The neutral point defect Oᵢ in Ti₅O (C2/c) (Ti-rich case, periodic cell with 36 atoms) was studied in GGA-PBEsol, where its defect formation energy equals 0.32 eV.
Within r²SCAN, a neutral Zn-on-Be antisite in BeCdZn2S4 (R3m) (32-atom cell) is found to have a mean outward shift of the defect site's first shell of neighbours of 0.135 Å and a largest shift of a host atom of 0.156 Å.
Within r²SCAN, Ga₂AlIn₃P₆ (Cm) is found to have a static permittivity of 11.8.
The point defect Pd_Sn in SnIn₂AgAu₂ (P4̄m2) (1 out of 4) was studied in HSE, where its density of states within about 0.4 eV of the Fermi level equals 0.324 states/eV per atom.